Calculated properties

missing O atom near the interface of a HfO2 film on GaAs(110), 2.0 Å inside the amorphous HfO2 layer from interface 1, the top (110) GaAs face, 3 Hf neighbours bonded; DFT-HSE06 (remark: one site in one model; a lower structure may be missing; this method missed its lab check); energy of the +2/+1 transition level relative to the valence-band edge of GaAs: 0.26 eV; trap level (+2/+1) below EC of GaAs: 0.99 eV; Fermi level above the amorphous HfO2 VBM at which charge states +2 and +1 have equal formation energy: 3.73 eV; conduction band minimum of amorphous HfO2 minus the (+2/+1) charge transition level: 1.83 eV